{"formula": "MnBe", "sg": "Pm-3m", "case": "compare: mixture", "xc": "LDA", "DFT-LDA atomic volume [Å^3/atom]": 9.20, "E_f (LDA) [eV per atom]": 0.046, "maximum local magnetic moment (LDA) [μ_B]": 2.07}